the gas-phase reaction Si(CH3)3(N(CH3)2) + Si(OOH)(OSiH3)3 → Si(CH3)3(OOSi(OSiH3)3) + HN(CH3)2, second reactant: a molecular model of a hydroperoxide; surface modeled: silica
functional: transition-state theory with Eckart tunneling on PW6B95-D3(BJ)//ωB97X-D3(BJ)
remark: not checked against measurements; part of the path wasn't followed, so the barrier may be higher; overstated, as the saddle lies below the reactants
common logarithm of the high-pressure limiting rate coefficient in cm³ molecule⁻¹ s⁻¹ at 100 °C: -17.8
common logarithm of the high-pressure limiting rate coefficient in cm³ molecule⁻¹ s⁻¹ at 200 °C: -17.9
common logarithm of the high-pressure limiting rate coefficient in cm³ molecule⁻¹ s⁻¹ at 300 °C: -18.0
common logarithm of the high-pressure limiting rate coefficient in cm³ molecule⁻¹ s⁻¹ at 400 °C: -18.0

CuCl + SiH$_4$ → Cu(SiH$_3$) + HCl silylation transition state in the gas phase, along the singlet reaction coordinate
functional: ωB97X-D3(BJ)
d(H–Cl) of the forming bond: 1.70 Å
H–Cl Mayer bond order (forming bond): 0.34

adsorbed SiH$_3$OC(CH$_3$)(CHC(CH$_3$)(O)) on Rh(111)
functional: RPBE//rev-vdW-DF2
remark: the same calculation in rev-vdW-DF2 missed its lab check; a lower, chelated state may have been missed; some starts fell apart, so it may be short-lived
adsorbate binding energy (negative = attractive): 0.31 eV
energy of formation from CH$_4$(g), H$_2$O(g), SiH$_4$(g) and H$_2$(g): 6.51 eV

shorted FeCAP made of (001)-oriented Pca21 Hf$_{0.5}$Zr$_{0.5}$O$_2$ and Mo(110) electrodes, 8 cation planes thick, ordered alloy, bcc Mo strained to fit the film, abrupt single-domain model, polarization counted from cubic fluorite, polarized from bottom to top, with one O vacancy between cation planes 4 and 5 from the bottom, on a site that is fourfold in the bulk, one per 79 Å², neutral cell
functional: RPBE on r2SCAN+rVV10 geometries
remark: not checked against measurements
ΔE$_{vac}$ (ref. O$_2$, 0 K, uncorrected): 5.57 eV

Ru(hfac)2 adsorbed on Ru(0001), hfac: hexafluoroacetylacetonate
functional: rev-vdW-DF2
remark: this method missed its lab check
formation energy E$_f$ with respect to solid ruthenium and gaseous H$_2$O, CH$_4$, HF and H$_2$: 16.34 eV

gas-phase reaction Ti(CH2Ph)Cl3 → TiCl3 + CH2Ph
functional: PBE0-D3(BJ)
Ti-L bond length in the reactant (L = leaving ligand, bound through C): 2.044 Å
overall Wiberg-Mayer bond order between the leaving ligand and the rest of the complex: 0.86
k$_{rel}$ (relaxed force constant) of the bond undergoing dissociation: 195 N/m
net Bader charge on the leaving group in the reactant: -0.29 e
electronic dissociation energy to unrelaxed fragments: 235 kJ/mol

amorphous In-Ga-Zn oxide (In:Ga:Zn = 1:1:4), Ga atom (neighbours O at 1.80, 1.82, 1.85 and 1.94 Å; nearest metal Zn at 2.67 Å; 3.08 Å from the defect) at an O vacancy (charge +2; the missing O was bonded to 2 Ga and 1 Zn; nearest metals Zn at 2.6 Å, Ga at 3.0 Å, Zn at 3.1 Å, Ga at 3.1 Å and In at 3.1 Å)
functional: r2SCAN ΔSCF
remark: not checked against measurements; a learned potential made the glass; includes a lasting rearrangement of the glass; without the cell's charged background, about 0.2 eV higher per unit of positive charge
Ga 2p core-level binding energy shift relative to the Ga average in the defect-free film: 0.17 eV

tetragonal HfO$_2$ (P42/nmc) whose cation sites are 3.12% Y and 3.12% Sc and whose O sites are 1.56% vacant for charge compensation, zero pressure, one Hf$_{30}$YScO$_{63}$ SQS
functional: r2SCAN+rVV10
remark: this method missed its lab check; the tetragonal cell is distorted, and is tetragonal only on average
average low-frequency dielectric constant at constant strain: 36.4
smallest principal value of ε$_r$^S (static): 19.3
intermediate principal static dielectric constant at constant strain: 40.8
maximum principal static dielectric constant, strain-clamped: 49.3

the gas-phase dissociative electron attachment e⁻ + TaHF2 → TaHF + F⁻
functional: r2SCAN-D4//ωB97X-D3(BJ)
remark: not checked against measurements; a ground state's spin is unsure
thermochemical onset at 0 K: 3.70 eV

Pca2₁ HfO$_2$ with 12.5% Ce on the cation sites, single-domain (111) epitaxial film at 0% in-plane biaxial strain, single Hf$_{28}$Ce$_4$O$_{64}$ SQS, 1 ∥ long axis, 3 ∥ polarization defined relative to the fluorite phase
functional: PBEsol
remark: not checked against measurements
stiffness tensor element c$_{44}$: 84 GPa
stiffness tensor element c$_{55}$: 80 GPa
stiffness tensor element c$_{66}$: 116 GPa

gaseous Re(OH)3⁻, quartet, anion of: trihydroxorhenium
functional: r2SCAN-D4//ωB97X-D3(BJ)
doublet-state electronic energy with respect to the quartet state: 0.12 eV

Ir (Fm$\bar{3}$m), (3 1 1) facet, slab thickness 16.2 Å, relaxed 1×1 surface cell, interlayer spacing at the cut 1.16 Å, Ir at a depth of 0.90 Å from the outermost atom
functional: r²SCAN
outward displacement from the ideal bulk position: 0.07 Å
in-plane displacement from the bulk position: 0.02 Å
Bader charge: 0.00 e
d$_{min}$(Ir-Ir): 2.594 Å

non-crystalline In–Ga–Zn oxide with [In]:[Ga]:[Zn] = 4:1:1, O atom (bonded to 4 In; 3.31 Å from the defect) at interstitial H (charge -1; as H on metal; nearest metals In at 1.9 Å, Zn at 2.0 Å, In at 2.0 Å, Ga at 3.2 Å and In at 3.5 Å)
functional: HSE06 on r2SCAN geometries
remark: such values missed their lab check; a learned potential made the glass; usually not the lowest form at this charge
C_Q(¹⁷O): 2.63 MHz

a-Al$_2$O$_3$ with OH coverage of 7.2 nm⁻², C atom (bonded to 3 H and C) of intact adsorbed SiMe3(OEt), coverage 0.90 × 10¹⁴ cm⁻²
functional: r2SCAN on r2SCAN+rVV10 geometries
remark: one small patch, and a learned potential made the glass; the surface is metastable, as it has a lower form
atoms-in-molecules (AIM) charge on C in the ground state: -0.06 e
q$_{Bader}$(C) with the core hole (hole charge included): -1.10 e
adsorbate's uptake of Bader electrons in response to core ionisation (overstates the charge transfer): 0.07

decomposition of surface-bound CH$_3$CH$_2$CH$_2$CH$_2$ to surface-bound CH$_3$CH$_2$CH$_2$CH and hydrogen adatom on Pt(111)
functional: optB88-vdW//rev-vdW-DF2
remark: not checked against measurements
energy of reaction with all species adsorbed separately: 0.15 eV

Al-terminated A15 Mo3Al(111) with a flat, clean surface, primitive surface unit cell
functional: LAK + Boltzmann transport
remark: the same calculation in r2SCAN missed its lab check on pure metals
fraction of drift momentum lost in surface scattering, 1 - p (0 if specular): 1.158
surface-scattering contribution to the resistivity–thickness product per surface, thick-film limit: 26.18 μΩ cm nm
diffuse fraction (1 − p) for the unrelaxed atomic positions, 0 for mirror-like reflection: 1.179
resistivity increase due to surface scattering times film thickness, per surface, for thick films with specularity set to zero: 22.62 μΩ cm nm

the gas-phase dissociative ionization e⁻ + AlCl3(PMe3) → AlCl2(PMe3) + Cl⁺ + 2 e⁻
functional: B2GP-PLYP-D3(BJ)//ωB97X-D3(BJ)
remark: not checked against measurements
thermochemical onset at 0 K: 18.17 eV

gas-phase reaction Nb(OtBu)5 + NH3 → Nb(NH2)(OtBu)4 + tBuOH
functional: PBE0-D3(BJ)
remark: not checked against measurements; the saddle lies below the separated products; the barrier from the reactants' complex may be much higher
ΔH^‡ at 298 K for one step, referenced to isolated reactants: 13.5 kJ/mol
activation entropy at 298 K and 1 bar for a single step, relative to separated reactants: -174 J/(mol K)

α-cristobalite SiO$_2$(101) with 4.9 single Si-OH groups per nm², reaction O-SiH2I* + H2O → O-SiH2(OH)* + HI (co-reactant's ligand exchange; following O-H* + SiH2I2 → O-SiH2I* + HI; the grafted Si is bonded to one O of the surface), surface supercell of 1.63 nm²
functional: rev-vdW-DF2//r2SCAN+rVV10
remark: not checked against measurements
E$_{ads}$ of the unreacted molecule (negative = bound): -0.69 eV
reaction energy with both reactants and products at infinite separation: -0.45 eV
reaction energy to the adsorbed product state, referenced to the separated reactants, before desorption: -0.70 eV
desorption energy of the gaseous product: 0.26 eV

Au_3 on clean GaAs(110), before reaction with the surface
functional: r2SCAN+rVV10
remark: this method missed its lab check
energy of the heaped or upright form less the flat-lying form: 1.57 eV

gas-phase dissociative attachment (e + W(CO)$_4$(NH$_3$) → CO + W(CO)$_3$(NH$_3$)⁻)
functional: PBE0-D3(BJ)//ωB97X-D3(BJ)
remark: not checked against measurements
thermochemical onset at 0 K: 0.91 eV

an O vacancy near the interface of HfO2/SiO2 on Si(001), 4.5 Å into the amorphous HfO2 from interface 2, the first interface of SiO2 with HfO2, at a site bonded to 3 Hf
functional: HISS
remark: one site in one model; one charge is only metastable; the glass itself may hold the carrier; not converged with the cell's size; a lower structure may be missing; the same calculation in HSE06 missed its lab check
defect level (+2/0) above E$_V$ of silicon: 1.58 eV

antipolar o-Hf$_{0.5}$Zr$_{0.5}$O$_2$ (100) film (Pbca, freestanding, 2 cation layers thick), orientation given in the axes of a 10.0 × 5.2 × 5.1 Å cell, Hf planes alternating with Zr planes, both faces clean
functional: r2SCAN+rVV10
remark: not checked against measurements
interlayer spacing between cation layers 1 and 2 (numbered from the surface, averaged over both faces): 2.150 Å

monoclinic ZrO$_2$ (P2$_1$/c), rhodium on the zirconium site, q = -1
functional: r²SCAN
remark: such values missed their lab check, which had only other elements
Zr 3d binding energy shift from the defect-free crystal in the initial-state approximation, for one atom 3.8 Å from the defect centre (lower value of 2 site types at this distance): -0.36 eV
initial-state ΔE$_B$(Zr 3d) w.r.t. perfect crystal (one atom at r = 3.8 Å from defect center, higher-valued of 2 site types at this r): -0.27 eV